First-principles data

BiSb3Se4Te2 in No. 8
functional: r2SCAN+D3(BJ)
average electron effective mass: 0.13 m_e

Al3As2Ga2N3 in No. 5
functional: PBEsol
average electron effective mass: 0.13 m_e